Compound & Symmetry & Case & Theory & Remark & Result \\
\hline
Ga$_2$SnTe & I$\bar{4}$2d & - & PET-MAD-S 1.6 (machine-learned potential) & - & elastic constant C44 28.97 GPa; Poisson's ratio (Hill average) 0.265; longitudinal speed of sound in a polycrystal 3.620 km/s; transverse speed of sound in a polycrystal 2.047 km/s; elastic Debye temperature 217.8 K \\
Sr$_2$IrZn & R3m & - & MACE-MPA-0 (machine-learned potential) & - & lowest optical phonon at the zone centre (negative if imaginary) 76.02 cm⁻¹ \\
NaSrBi & F-43m & - & r2SCAN & - & mean lattice thermal conductivity at 300 K 2.534 W/(m K); mean lattice thermal conductivity at 300 K with a single isotope of each element 2.537 W/(m K) \\
CaMn$_2$Sn$_2$ & I4/mmm & - & r2SCAN & - & density of states within about 0.2 eV of the Fermi level 0.325 states/eV per atom; largest spin moment on one atom 3.979 μB \\
Ca$_3$Al$_4$Zn$_2$ & P$\bar{6}$2m & on the lattice of Ca3Al4Sn2 & r2SCAN+rVV10 & doubtful & density of states within about 0.2 eV of the Fermi level 0.429 states/eV per atom \\
K$_5$PS & P4/mmm & - & r2SCAN & - & volume 32 Å³ per atom \\
LaScP$_2$ & P4/mmm & - & PBEsol & - & elastic constant C33 194.4 GPa; elastic constant C44 37.66 GPa; Drude plasma energy (mean over directions) 1.712 eV; Drude plasma energy (in the basal plane) 1.547 eV; Drude plasma energy (along c) 2.003 eV; resistivity times mean free path, ρλ (mean over directions) 78.09 10⁻¹⁶ Ω m² \\
Co$_3$CuAl$_2$ & P4mm & - & optB88-vdW & - & calculated band gap 0.0 eV \\
MgPtPd$_2$ & P4/mmm & +1% biaxial strain in the (001) plane & HSE06 & without LO-TO splitting & highest zone-center phonon 255 cm⁻¹ \\
MnNi$_5$ & P4/mmm & - & LDA & not the ground state & density of states within about 0.2 eV of the Fermi level 1.798 states/eV per atom; spin polarisation near the Fermi level -32.16 %; largest spin moment on one atom 2.426 μB \\
CaCd$_2$ZnS$_4$ & R3m & - & PET-MAD-S 1.6 (machine-learned potential) & - & formation energy -1.2 eV per atom \\
Y$_3$Ag$_4$InS$_8$ & C2/m & - & MACE-MPA-0 (machine-learned potential) & - & bulk modulus 49 GPa \\
silver dithionate & P2$_1$/m & - & PBEsol & - & transverse speed of sound in a polycrystal 1.898 km/s; elastic Debye temperature 273.8 K \\
HfAuCuIn & F$\bar{4}$3m & - & PET-OMAD-S (machine-learned potential) & - & longitudinal speed of sound in a polycrystal 3.591 km/s; transverse speed of sound in a polycrystal 1.453 km/s; elastic Debye temperature 189.2 K \\
SnGeSi$_6$ & Pm & - & r2SCAN & - & lowest optical phonon at the zone centre (negative if imaginary) 54.23 cm⁻¹ \\
magnesium cyanamide & R$\bar{3}$m & at 4 GPa & PBEsol & - & calculated band gap 3.6 eV \\